Computed values

zincblende GaAs, missing As atom, charge +2, spin 1/2, about C3v symmetry, nucleus: As with 4 Ga at 2.41 to 2.48 Å, 2.41 Å from the atom with the most spin, mean of 3 alike; r2SCAN on HSE06 geometries (remark: this charge is never the stable one; the isotropic part lacks core polarization; in a test radical the isotropic part was over 25% off the all-electron value); isotropic part of the ⁷⁵As hyperfine interaction 4.91 MHz; b(⁷⁵As) (anisotropic hf term, A∥ = a + 2b) 6.28 MHz